Calculated properties

At the r²SCAN level, PtCu6Zn2 (space group No. 12) shows a colour parameter L* of 85, a color coordinate a* of 4, a b* value of 10 and a C* (CIELAB color) of 11. According to r²SCAN, La3Cu4Au2 (space group No. 12) has a ΔHf of -0.47 eV/atom.